crystal  space group  method  result
C₂H₇N₄O₅PZn  P2₁/c  r²SCAN+rVV10  mean Bader charge (Zn) 1.39 e; mean Bader charge (C) 1.94 e; mean Bader charge (P) 3.86 e; mean Bader charge (O) -1.47 e; mean Bader charge (N) -1.33 e; mean Bader charge (H) 0.51 e
Sc₂IrSi  P2₁/m  r2SCAN  states at the Fermi level per eV per atom of its element (Sc 3d) 0.41; states at the Fermi level per eV per atom of its element (Ir 5d) 0.30; states at the Fermi level per eV per atom of its element (Si 3p) 0.41
Mg4RhIn3  P4/mmm  r2SCAN  energy of formation -0.25 eV per atom
TlSrFeCl₅  C2/c  r²SCAN+U+rVV10  energy above hull 101 meV/atom; density 3.55 g/cm³; formation energy with spin-orbit coupling -1.715 eV/atom
Ba₂Pd₂Sn  Immm  r2SCAN  energy of formation -0.71 eV per atom
Tb₁₂Re₅C₁₅  P6̄2m  r2SCAN  mean Bader basin volume (Tb) 16.2 Å³; mean Bader basin volume (Re) 20.9 Å³; mean Bader basin volume (C) 14.2 Å³
CaSe  P63/mmc  r²SCAN+rVV10  electrons per atom (filled shells, Se 4p) 5.4; band centre from the valence band top (filled shells, Se 4p) -1.66 eV
C₃₀H₃₂N₆NiO₄P₂S₄  P1̄  r²SCAN+rVV10  electrons per atom (filled shells, N 2p) 3.1; band centre from the valence band top (filled shells, N 2p) -5.44 eV; electrons per atom (filled shells, H 1s) 0.7; band centre from the valence band top (filled shells, H 1s) -6.40 eV; electrons per atom (filled shells, Ni 3d) 8.4; band centre from the valence band top (filled shells, Ni 3d) -2.06 eV
Pd₈Al₂Sb  Imm2  r2SCAN  nearest neighbours (Pd–Al) 2.49 Å; nearest neighbours (Pd–Sb) 2.59 Å
γ-Rh₂Zn₁₁  -  r2SCAN  colour CIELAB (L*) 80; colour CIELAB (a*) 0.00; colour CIELAB (b*) 0.00; colour CIELAB (C*) 0.00
LiPdCrO₄  Imma  r²SCAN+U shifted to the HSE06 gap  refractive index at long wavelengths 2.42; electronic permittivity 5.84; refractive index at 589 nm 2.61; birefringence at long wavelengths 0.155; birefringence at 589 nm 0.194; onset of direct absorption at 1 per μm 2.77 eV
Sr₈Au₂P  P1̄  r2SCAN  electrons per atom (filled shells, Au 5d) 9.9; band centre from the Fermi level (filled shells, Au 5d) -4.66 eV; electrons per atom (filled shells, P 3p) 5.1; band centre from the Fermi level (filled shells, P 3p) -2.36 eV
ZnCrAsO₆  P4₂nm  r²SCAN+U shifted to the HSE06 gap  calculated onset above band gap 0.24 eV; onset of direct absorption at 10 per μm 1.42 eV; direct absorption at 589 nm 42 per μm; efficiency of an ideal solar cell 0.5 μm thick by direct absorption 26.4 %
C12H15N7O2  P21/m  r²SCAN+rVV10  hole mass (along b) 2.4 m_e; hole mass (along a) 12 m_e
C₅H₁₀N₂O  Cc  r²SCAN+rVV10  energy of formation -0.29 eV per atom
Na₂PtCl₆  P2₁/c  r2SCAN  field gradient Vzz (Na) 0.35 ×10²¹ V/m²; field gradient's asymmetry (Na) 0.76; quadrupole coupling size (Na) 0.877 MHz; highest NQR line (Na) 0.479 MHz